Simulation summary

* ordered Ta₀.₅Nb₀.₅ [R3̄m, No. 166]: LDA (remark: doubtful: it includes the strain energy of another functional's geometry) formation energy 0.17 eV/atom
* Ca₂La₂Zn₂Al [R3m, No. 160], 4:4 superlattice: PBEsol formation energy -0.16 eV/atom
* Ru₂NiPt₈Au [Pmm2, No. 25], 2:2 superlattice: r2SCAN net magnetic moment 0.56 μB/atom
* CrMnP₂ [Pmn2₁, No. 31]: r2SCAN calculated band gap 0.00 eV
* RuBC [P2₁/m, No. 11], 2:2 superlattice: MACE-MPA-0 (machine-learned potential) volume 8.7 Å³/atom
* TiCo2Pt [P4/mmm]: HSE06 (remark: doubtful) net magnetic moment 0.48 μB/atom
* ordered Al₀.₅Ga₀.₅N [R3m, No. 160], 2:2 superlattice: r2SCAN elastic Debye temperature 757.1 K
* ordered Mo₀.₅W₀.₅Cr₂ [Pmma, No. 51], 2:2 superlattice: PET-MAD-S 1.6 (machine-learned potential) volume 12.8 Å³/atom